{"compound": "ordered In0.625Al0.375Sb", "space_group": "No. 8", "system": "neutral antimony monovacancy (V_Sb) (site 6 of 8), 48-atom supercell, referenced to the pure elements", "method": "r²SCAN", "remark": "doubtful", "energy of formation [eV]": 2.5}